Computed values

Crystal  Space group  System  Functional  Remark  Result
gas-phase reaction Ti(OMe)4(NCMe) → Ti(OMe)4 + MeCN  -  NCMe: acetonitrile  CCSD(T)//PBE0-D3(BJ)  not checked against measurements; a ligand is only loosely held  bond dissociation enthalpy at 298 K 24.9 kJ/mol
CO2(ads) on W(110)  -  -  detailed balance with unit sticking on rev-vdW-DF2  this method missed its lab check on binding energies  log10 of the desorption rate constant in s⁻¹ (200 °C) -0.7; log10 of the desorption rate constant in s⁻¹ (300 °C) 2.3; log10 of the desorption rate constant in s⁻¹ (400 °C) 4.4
product complex in the NbF4 + SiH3F abstraction channel of the gas-phase NbF5 + SiH3 reaction  -  spin doublet  ωB97M-V//ωB97X-D3(BJ)  not checked against measurements  enthalpy at 298 K relative to the separated reactants -162.7 kJ/mol
Ru(0001), with a quarter layer of O in hcp hollows (2×2)  -  surface Ru atom (bonded to O and 9 Ru, and to O of the adsorbate; 1.1 Å below the adsorbate-free surface's top heavy atom; one of 4 alike) beside reacted O2 (split into 2 × O (on Ru)), coverage 0.99 per nm²  r²SCAN+rVV10  other products may be lower  bond length Ru-O 2.03 Å; shortest bond length Ru-Ru 2.59 Å; longest bond length Ru-Ru 2.85 Å; bond length Ru-O (to the adsorbate) 2.00 Å
initially bare Mo(110), after adsorbing 4.8 Cl per nm²  -  reaction 1/2 Cl2(g) → Cl(surface), 0.84 nm² cell  RPBE//r²SCAN+rVV10  r2SCAN+rVV10 missed its lab check  mean reaction energy (from zero up to this coverage) -2.52 eV; mean reaction energy (from 3.6 per nm² up to this coverage) -2.41 eV
orthorhombic HfO2 (hafnium dioxide)  #29  interstitial Ni (Ni_i), under the most favourable growth conditions for the dopant, Δμ_Ni = 0 eV relative to the elemental phase  r²SCAN with HSE06 band edges  a lower state may be missing; an unsure finite-size correction; not checked against measurements  formation energy with Fermi level at valence band top (charge +4) -4.19 eV
a-Al2O3 with a surface OH coverage of 7.2 per nm²  -  reaction O-[C4H12NSi]* + Hf(NMe2)4 → O-Hf(NMe2)3* + [C4H12NSi]NMe2 (Hf(NMe2)4 = tetrakis(dimethylamido)hafnium) at a full inhibitor layer of bis(dimethylamino)dimethylsilane (bound by SiMe2(NMe2)2 + H* → SiC4H12N* + C2H7N; 1.8 per nm²), cell footprint 1.11 nm²  rev-vdW-DF2//r²SCAN+rVV10  not checked against measurements; from a constrained structure, not a true saddle; one patch of a glass that a learned potential made; the slab has a lower form  transition-state energy (relative to the separated reactants) 1.72 eV; activation barrier (from the adsorbed state) 2.27 eV
amorphous InGaZnO4  -  O atom (bonded to 1 In and 2 Zn; 3.06 Å from the defect) at an O vacancy (charge 0; the missing O was bonded to 3 In and 1 Ga; nearest metals In at 1.5 Å, In at 2.1 Å, Ga at 2.5 Å, In at 2.8 Å and Ga at 3.5 Å)  LAK on r²SCAN geometries  such values missed their lab check; a learned potential made the glass  quadrupole coupling C_Q of ¹⁷O -2.74 MHz